Calculated properties

We ran GGA-PBEsol on Be$_{5}$Sc (space group #191) and found that its density of states N(E) averaged over approximately E$_{F}$ ± 0.2 eV is 0.258 states/eV per atom, its free-carrier plasma energy averaged over all directions is 5.129 eV, its in-plane Drude plasma frequency is 5.046 eV, its Drude plasma frequency for light polarized along c is 5.292 eV, its mean ρ$_{0}$ × λ over crystal directions is 11.71 10⁻¹⁶ Ω m² and its in-plane ρλ product is 11.83 10⁻¹⁶ Ω m². When chromium arsenide (space group #194) is calculated with GGA-PBE, the density of states N(E) averaged over approximately E$_{F}$ ± 0.2 eV is 0.595 states/eV per atom, the average band velocity magnitude at E$_{F}$ is 4.211 10⁵ m/s, the spin polarization near the Fermi level is 26.35 % and the highest spin moment of any atom is 2.392 μB. In the lab, CrAs (MnP type) shows an ordered moment of 1.7 μB (for Cr, double-helix order). When FeB-type zirconium monosilicide ((001) biaxial strain, ε = +3%) is calculated with GGA-PBEsol, the density of states N(E) averaged over approximately E$_{F}$ ± 0.2 eV is 0.263 states/eV per atom, the E$_{strain}$ is 28.76 meV/atom and the average in-plane normal stress (+ tensile, − compressive) is 8.376 GPa. We ran LAK on Ti2W2VN5 (space group I4mm) (on the lattice of Ti2Nb2VN5) and found that its density of states N(E) averaged over approximately E$_{F}$ ± 0.2 eV is 0.458 states/eV per atom. We ran AM05 on Pb$_{2}$Pd$_{3}$As (space group #166) and found that its density of states N(E) averaged over approximately E$_{F}$ ± 0.2 eV is 0.346 states/eV per atom. When Fe$_{2}$PI (space group #160) (with the lattice vectors of Mn$_{2}$PI) is calculated with GGA-PBE (remark: doubtful), the density of states N(E) averaged over approximately E$_{F}$ ± 0.2 eV is 0.501 states/eV per atom, the average band velocity magnitude at E$_{F}$ is 2.456 10⁵ m/s, the spin polarization near the Fermi level is -8.05 % and the highest spin moment of any atom is 2.713 μB. We ran GGA-PBEsol on hcp scandium and found that its density of states N(E) averaged over approximately E$_{F}$ ± 0.2 eV is 1.936 states/eV per atom, its free-carrier plasma energy averaged over all directions is 3.925 eV, its in-plane Drude plasma frequency is 3.208 eV, its Drude plasma frequency for light polarized along c is 5.064 eV, its mean ρ$_{0}$ × λ over crystal directions is 8.764 10⁻¹⁶ Ω m² and its in-plane ρλ product is 13.63 10⁻¹⁶ Ω m². We ran GGA-PBEsol on RhCuCd$_{4}$ (space group #97) (remark: doubtful: the k-mesh, or the interpolation on it, may be too coarse) and found that its density of states N(E) averaged over approximately E$_{F}$ ± 0.2 eV is 0.224 states/eV per atom. When TiNiSi2 (space group Pmn21) (+0.8% biaxial strain in the (001) plane) is calculated with GGA-PBE, the density of states N(E) averaged over approximately E$_{F}$ ± 0.2 eV is 0.371 states/eV per atom. When A7 antimony ((0001) biaxial strain, ε = +2%) is calculated with r2SCAN+D3(BJ) (remark: doubtful), the density of states N(E) averaged over approximately E$_{F}$ ± 0.2 eV is 0.084 states/eV per atom. When ordered Al$_{0.5}$Ga$_{0.5}$P (space group #164) is calculated with r2SCAN+D3(BJ), the density of states N(E) averaged over approximately E$_{F}$ ± 0.2 eV is 0.287 states/eV per atom. We ran rSCAN on Mn$_{5}$Cu$_{3}$ (space group #139) (remark: not the ground state) and found that its density of states N(E) averaged over approximately E$_{F}$ ± 0.2 eV is 0.587 states/eV per atom, its spin polarization near the Fermi level is -33.77 % and its highest spin moment of any atom is 3.506 μB. We ran WC on rock-salt TaC (space group Fm-3m) and found that its density of states N(E) averaged over approximately E$_{F}$ ± 0.2 eV is 0.314 states/eV per atom and its average band velocity magnitude at E$_{F}$ is 9.590 10⁵ m/s. When Mo$_{2}$GaC MAX phase ((0001) biaxial strain, ε = -2.4%) is calculated with DFT-LDA, the density of states N(E) averaged over approximately E$_{F}$ ± 0.2 eV is 0.561 states/eV per atom. We ran GGA-PBE on PdCo3 (space group R-3m) (-0.75% biaxial strain in the (0001) plane) and found that its density of states N(E) averaged over approximately E$_{F}$ ± 0.2 eV is 1.155 states/eV per atom, its average band velocity magnitude at E$_{F}$ is 2.899 10⁵ m/s, its spin polarization near the Fermi level is -71.14 %, its highest spin moment of any atom is 1.764 μB, its E$_{strain}$ is 1.589 meV/atom and its average in-plane normal stress (+ tensile, − compressive) is -3.023 GPa. When hcp ruthenium (space group #194) ((11-20) biaxial strain, ε$_{∥}$ = -3.6%, ε$_{⊥}$ = 0) is calculated with WC, the density of states N(E) averaged over approximately E$_{F}$ ± 0.2 eV is 0.722 states/eV per atom, the average band velocity magnitude at E$_{F}$ is 7.083 10⁵ m/s, the E$_{strain}$ is 105.0 meV/atom and the average in-plane normal stress (+ tensile, − compressive) is -38.27 GPa.